[r2SCAN+rVV10] single-layer MoS₂ after substitution of 2 O for each of 8.6 S atoms per nm², 1.40 nm² cell (remark: a rebuilt layer, which a real surface needn't reach; from a provisional projection): initial-state average ICOHP of the back bonds to S left unbroken, for surface Mo that gains 4 added O neighbors = -3.46 eV, final-state average ICOHP of the unbroken back bonds to S of surface Mo atoms having 4 added O neighbors = -3.07 eV